First-principles data

HISS predicts that the (101) surface of Tl2MnCl2Br4 (space group I4/mmm) (11.4 Å film) has a calculated band gap of 1.4 eV.
MACE-MPA-0+D3(BJ) (machine-learned potential) gives ZrSnS4 (space group P21/m) a G_H of 23.92 GPa, a Young's modulus (Voigt–Reuss–Hill average) of 60.88 GPa and a VRH Poisson's ratio of 0.273.
GAM gives Ti₂VO₅ (space group C2/c, monoclinic) a maximum atom-resolved spin moment of 2.238 μB.
SCAN predicts that CsRbKCdF₅ (space group Imm2, orthorhombic) (remark: doubtful: it includes the strain energy of another functional's geometry) has an enthalpy of mixing ΔH_mix from the Immm end members CsK₂CdF₅ and CsRb₂CdF₅ of 3.108 meV/atom.
DFT-PBEsol gives Ag substituting for Fe (next to 8 Fe) in Fe9PtNi2 (space group P4/mmm) (1 in 18) a N(E) within ~0.4 eV of E_F of 1.270 states/eV per atom, a spin polarisation in the vicinity of the Fermi level of -22.34 % and a maximum atom-resolved spin moment of 2.626 μB.
PET-OMat-S (machine-learned potential) gives Co₂NiAl₃ (space group P3m1, trigonal) a C44 of 42.23 GPa, a VRH Poisson's ratio of 0.321, a polycrystalline P-wave velocity of 5.865 km/s, a transverse sound velocity v_t of the polycrystalline aggregate of 3.012 km/s and an elastic Debye temperature θ_D of 430.2 K.
DFT-PBEsol predicts that the V_S (q = 0) defect (site 1 of 2) in K₂PdS₂ (space group Cmc2₁, orthorhombic) (30 atoms/cell) has a calculated max. energy gap near E_F of 0.734 eV and a calculated E_gap (HOMO-LUMO) of 0.734 eV.
HSE12s+SOC predicts that Ba₆PtS₅ (space group C2/m, monoclinic) has a calculated minimum direct band gap of 3.147 eV.
PET-MAD-S 1.6 (machine-learned potential) predicts that Mg2Cd3SSe4 (space group R3m) has a lowest zone-centre optic mode frequency (negative when imaginary) of 26.62 1/cm.
PET-OMat-S+D3(BJ) (machine-learned potential) gives Na₂HfI₆ (space group R-3, rhombohedral) a volume per atom of 37 A^3/atom.
DFT-r2SCAN predicts that a HfZrSn(010) slab (space group Pnma, orthorhombic) (9.6 Å thin film) has a nearest-neighbor distance averaged over all atoms of 3.001 Å, a film thickness (nucleus to nucleus) of 7.368 Å and a smallest interatomic separation of 2.980 Å.
DFT-r2SCAN predicts that the (100) surface of Pd4Ag3Ga (space group I4/mmm) (4.2 Å film) has a nearest-neighbor distance averaged over all atoms of 2.609 Å, a film thickness (nucleus to nucleus) of 3.407 Å and a smallest interatomic separation of 2.503 Å.
optB88-vdW gives the Nb_Mo (q = 0) defect in Nb₄MoCN₄ (space group P3m1, trigonal) (40 atoms/cell) a N(E) within ~0.4 eV of E_F of 0.213 states/eV per atom.
DFT-PBEsol gives Y₅PdAl₄ (space group P4/mmm, tetragonal) a formation energy of -0.5 eV/atom.
DFT-r2SCAN gives the N_O defect in Sr₂Ti₂AsSbOF₂ (space group I4mm, tetragonal) (1 of 4 replaced) a unit-cell parameter a of 4.084 Å, a unit-cell parameter c of 20.10 Å, an avg. dopant–NN distance (4 neighbors) of 2.006 Å and a relative change in volume per atom of -0.105 %.
DFT-PBEsol predicts that the Na_In defect in CsCl-type PdIn (1 of 16 replaced) (remark: doubtful) has a ΔE_sub of 0.5 eV.
MS-B86bl predicts that the Zn_Ga defect (site 1 of 3) in Ga₃AlN₃P (space group Pm, monoclinic) (1 of 12 replaced) has a calculated E_gap (HOMO-LUMO) of 0.000 eV.
optB88-vdW gives the Krᵢ (q = 0) defect in PbRu₂O₆ (space group P-31m, trigonal) (27 atoms/cell) a calculated E_gap (HOMO-LUMO) of 0.000 eV.
r²SCAN+rVV10 gives Fe₂SiGe (space group P2₁, monoclinic) a N(E) within ~0.4 eV of E_F of 0.637 states/eV per atom, a spin polarisation in the vicinity of the Fermi level of -52.73 % and a maximum atom-resolved spin moment of 1.549 μB.
DFT-r2SCAN predicts that a Ni₂GaS₃(010) slab (space group Cc, monoclinic) (10.8 Å thin film) has a nearest-neighbor distance averaged over all atoms of 2.200 Å, a film thickness (nucleus to nucleus) of 9.439 Å and a smallest interatomic separation of 2.144 Å.
DFT-HSE06 predicts that the (100) surface of CaMn2NP (space group Cmcm) (7.1 Å film) (remark: doubtful) has a spin polarisation in the vicinity of the Fermi level of 82.66 %.
DFT-r2SCAN gives the (100) surface of VCr8 (space group I4/mmm) (17.0 Å film) a nearest-neighbor distance averaged over all atoms of 2.397 Å and a film thickness (nucleus to nucleus) of 15.67 Å.
PBE0@PBE gives Na substituting for K in KH (space group Fm-3m) (1 in 16) a calculated max. energy gap near E_F of 4.935 eV and a calculated E_gap (HOMO-LUMO) of 4.935 eV.
HSE12s gives an IrRh₃(111) slab (space group Pm-3m, cubic) (8.8 Å thin film) (remark: doubtful) a N(E) within ~0.2 eV of E_F of 1.014 states/eV per atom.
DFT-r2SCAN predicts that a Co₂Ni₃Cu(0001) slab (space group P-3m1, trigonal) (12.1 Å thin film) has a N(E) within ~0.2 eV of E_F of 0.931 states/eV per atom, a spin polarisation in the vicinity of the Fermi level of -65.31 % and a maximum atom-resolved spin moment of 1.986 μB.
DFT-HSE06 gives the (110) surface of Ag2CdSiSe2Te2 (space group Fmm2) (15.1 Å film) a VBM depth below vacuum of 5.8 eV.
DFT-HSE06 gives the Ga_Al (q = 0) defect in Sc₂Ru₄GaAl (space group P4/mmm, tetragonal) (32-atom host supercell, chemical potentials taken from the elemental phases) (remark: doubtful: it includes the strain energy of another functional's geometry) a defect formation energy of 0.5 eV.
DFT-r2SCAN gives the V_S (q = 0) defect (site 3 of 3) in MgPb₄S₅ (space group Immm, orthorhombic) (30-atom host supercell, chemical potentials taken from the elemental phases) a defect formation energy of 2.3 eV.
DFT-PBEsol gives a Pb₅STe₄(100) slab (space group C2/m, monoclinic) (12.9 Å thin film) an electron affinity (EA) of 4.1 eV.
PET-OMat-S (machine-learned potential) gives GdCoB₂ (space group Cc, monoclinic) an elastic Debye temperature θ_D of 366.6 K.
DFT-HSE06 predicts that a neutral O vacancy (site 4 of 4) in HfGe3O8 (space group P2/m) (48-atom cell) has a calculated max. energy gap near E_F of 2.668 eV and a calculated E_gap (HOMO-LUMO) of 2.668 eV.
DFT-r2SCAN predicts that a Sr₆Pt₂Au(11-20) slab (space group P-31m, trigonal) (7.4 Å thin film) has a calculated band gap of 0.0 eV.